First-principles data

Task: estimate the DFT-r2SCAN result for PdBi (Cmc2$_1$, No. 36).
Answer: mean Bader charge on palladium atoms -0.42 e and mean Bader charge on bismuth atoms 0.42 e

Task: estimate the DFT-r2SCAN result for LaMg$_9$Ag$_3$ (C2/m, No. 12).
Answer: mean Bader charge on lanthanum atoms 1.07 e, mean Bader charge on magnesium atoms 0.99 e and mean Bader charge on silver atoms -3.25 e

Q: What does DFT-r2SCAN give for La$_2$Ni$_4$ZnGe$_3$ (P$\bar{4}$m2, No. 115)?
A: The mean Bader charge on lanthanum atoms is 1.53 e, the mean Bader charge on nickel atoms is -0.44 e, the mean Bader charge on zinc atoms is 0.04 e and the mean Bader charge on germanium atoms is -0.45 e.

Q: What does DFT-r2SCAN give for Y7Ni16 (I-42m)?
A: The mean Bader charge on yttrium atoms is 1.57 e and the mean Bader charge on nickel atoms is -0.69 e.

Task: estimate the DFT-r2SCAN result for LaAuO$_2$ (P6$_3$/mmc, No. 194).
Answer: mean Bader charge on lanthanum atoms 2.16 e, mean Bader charge on gold atoms 0.30 e and mean Bader charge on oxygen atoms -1.23 e

Task: estimate the r²SCAN+rVV10 result for CsKZnCl$_4$ (P2$_1$/m, No. 11).
Answer: mean Bader charge on cesium atoms 0.88 e, mean Bader charge on potassium atoms 0.87 e, mean Bader charge on zinc atoms 1.14 e and mean Bader charge on chlorine atoms -0.72 e

Task: estimate the r²SCAN+U result for ZnAl2VO6 (C2/c).
Answer: mean Bader charge on zinc atoms 1.37 e, mean Bader charge on aluminum atoms 2.57 e, mean Bader charge on vanadium atoms 2.21 e and mean Bader charge on oxygen atoms -1.45 e

Task: estimate the DFT-r2SCAN result for Ti$_3$Rh (Cmcm, No. 63).
Answer: mean Bader charge on titanium atoms 0.76 e and mean Bader charge on rhodium atoms -2.27 e

Task: estimate the DFT-r2SCAN result for LaGdS$_2$ (R$\bar{3}$m, No. 166).
Answer: mean Bader charge on lanthanum atoms 1.51 e, mean Bader charge on gadolinium atoms 1.67 e and mean Bader charge on sulfur atoms -1.59 e

Q: What does r²SCAN+U give for BaMn$_3$Ti$_{18}$O$_{38}$ (P$\bar{1}$, No. 2)?
A: The mean Bader charge on barium atoms is 1.62 e, the mean Bader charge on manganese atoms is 1.59 e, the mean Bader charge on titanium atoms is 2.32 e and the mean Bader charge on oxygen atoms is -1.27 e.

Task: estimate the DFT-r2SCAN result for Sc$_3$MgZr$_2$ (P4/mmm, No. 123).
Answer: mean Bader charge on scandium atoms 1.00 e, mean Bader charge on magnesium atoms -0.56 e and mean Bader charge on zirconium atoms -1.22 e

Q: What does r²SCAN+rVV10 give for SnN$_2$F$_2$ (Cm, No. 8)?
A: The mean Bader charge on tin atoms is 1.61 e, the mean Bader charge on nitrogen atoms is -0.01 e and the mean Bader charge on fluorine atoms is -0.80 e.

Task: estimate the r²SCAN+rVV10 result for Cs2CeHgCl6 (Pmmn).
Answer: mean Bader charge on cesium atoms 0.90 e, mean Bader charge on cerium atoms 2.17 e, mean Bader charge on mercury atoms 0.10 e and mean Bader charge on chlorine atoms -0.68 e

Task: estimate the r²SCAN+rVV10 result for Rb$_3$La$_2$NpTe$_6$ (C2/m, No. 12).
Answer: mean Bader charge on rubidium atoms 0.78 e, mean Bader charge on lanthanum atoms 1.76 e, mean Bader charge on neptunium atoms 1.70 e and mean Bader charge on tellurium atoms -1.26 e

Q: What does DFT-r2SCAN give for Hf$_3$Ti$_3$CoTe$_2$ (P$\bar{6}$2m, No. 189)?
A: The mean Bader charge on hafnium atoms is 0.90 e, the mean Bader charge on titanium atoms is 1.01 e, the mean Bader charge on cobalt atoms is -2.18 e and the mean Bader charge on tellurium atoms is -1.79 e.

Task: estimate the DFT-r2SCAN result for FeRh3Sb8 (P2/m).
Answer: mean Bader charge on iron atoms 0.14 e, mean Bader charge on rhodium atoms -0.58 e and mean Bader charge on antimony atoms 0.20 e

Task: estimate the r²SCAN+U+rVV10 result for NaCaCrCl$_6$ (P$\bar{3}$1c, No. 163).
Answer: mean Bader charge on sodium atoms 0.89 e, mean Bader charge on calcium atoms 1.60 e, mean Bader charge on chromium atoms 1.68 e and mean Bader charge on chlorine atoms -0.69 e

Q: What does r²SCAN+U give for Ca$_2$MnVO$_6$ (P2$_1$/m, No. 11)?
A: The mean Bader charge on calcium atoms is 1.61 e, the mean Bader charge on manganese atoms is 1.84 e, the mean Bader charge on vanadium atoms is 2.38 e and the mean Bader charge on oxygen atoms is -1.24 e.

Task: estimate the DFT-r2SCAN result for Zr$_6$Pt$_2$C (P2$_1$/c, No. 14).
Answer: mean Bader charge on zirconium atoms 1.30 e, mean Bader charge on platinum atoms -2.77 e and mean Bader charge on carbon atoms -2.26 e

Q: What does DFT-r2SCAN give for Y$_3$Au$_4$Zn$_4$ (Immm, No. 71)?
A: The mean Bader charge on yttrium atoms is 1.79 e, the mean Bader charge on gold atoms is -1.38 e and the mean Bader charge on zinc atoms is 0.03 e.

Q: What does r²SCAN+U give for Na$_2$InCrO$_4$ (P2/m, No. 10)?
A: The mean Bader charge on sodium atoms is 0.86 e, the mean Bader charge on indium atoms is 1.88 e, the mean Bader charge on chromium atoms is 1.83 e and the mean Bader charge on oxygen atoms is -1.36 e.

Q: What does DFT-r2SCAN give for K$_4$La$_3$BiO$_8$ (R$\bar{3}$m, No. 166)?
A: The mean Bader charge on potassium atoms is 0.81 e, the mean Bader charge on lanthanum atoms is 2.04 e, the mean Bader charge on bismuth atoms is 1.75 e and the mean Bader charge on oxygen atoms is -1.39 e.

Task: estimate the DFT-r2SCAN result for Na$_3$Pu$_2$VSe$_6$ (C2/m, No. 12).
Answer: mean Bader charge on sodium atoms 0.86 e, mean Bader charge on plutonium atoms 1.75 e, mean Bader charge on vanadium atoms 1.34 e and mean Bader charge on selenium atoms -1.24 e

Task: estimate the DFT-r2SCAN result for LaZn$_9$In$_2$ (R$\bar{3}$m, No. 166).
Answer: mean Bader charge on lanthanum atoms 1.37 e, mean Bader charge on zinc atoms -0.17 e and mean Bader charge on indium atoms 0.07 e